Simulation summary

Within DFT-r2SCAN, F12PbSb2 (space group Pa-3) is found to have a net spin moment of 0.0 μB per atom.